First-principles data

According to DFT (r2SCAN), Ca2Ga2GeO7 (P21, No. 4) has a 11 component of the elastic stiffness tensor in Voigt notation of 159 GPa, a 12 component of the elastic stiffness tensor in Voigt notation of 49.3 GPa, a 13 component of the elastic stiffness tensor in Voigt notation of 52.6 GPa, a 22 component of the elastic stiffness tensor in Voigt notation of 161 GPa, a 23 component of the elastic stiffness tensor in Voigt notation of 82.0 GPa and a 33 component of the elastic stiffness tensor in Voigt notation of 162 GPa.
According to DFT (r2SCAN), YMoN3 (C2/c, No. 15) has a 44 component of the elastic stiffness tensor in Voigt notation of 35.9 GPa, a 55 component of the elastic stiffness tensor in Voigt notation of 45.8 GPa, a 66 component of the elastic stiffness tensor in Voigt notation of 51.2 GPa, a 15 component of the elastic stiffness tensor in Voigt notation of 35.5 GPa, a 25 component of the elastic stiffness tensor in Voigt notation of 29.5 GPa and a 35 component of the elastic stiffness tensor in Voigt notation of 38.0 GPa.
At the r²SCAN+rVV10 level, C12H10BiCl3N2 (P-1) shows a 11 component of the elastic stiffness tensor in Voigt notation of 72.7 GPa, a 12 component of the elastic stiffness tensor in Voigt notation of 42.1 GPa, a 13 component of the elastic stiffness tensor in Voigt notation of 4.1 GPa, a 22 component of the elastic stiffness tensor in Voigt notation of 40.4 GPa, a 23 component of the elastic stiffness tensor in Voigt notation of 6.0 GPa and a 33 component of the elastic stiffness tensor in Voigt notation of 17.9 GPa.
At the r²SCAN+rVV10 level, C10H9ClN2O (P-1, No. 2) shows a 11 component of the elastic stiffness tensor in Voigt notation of 32.3 GPa, a 12 component of the elastic stiffness tensor in Voigt notation of 9.6 GPa, a 13 component of the elastic stiffness tensor in Voigt notation of 4.5 GPa, a 22 component of the elastic stiffness tensor in Voigt notation of 13.7 GPa, a 23 component of the elastic stiffness tensor in Voigt notation of 9.6 GPa and a 33 component of the elastic stiffness tensor in Voigt notation of 36.8 GPa.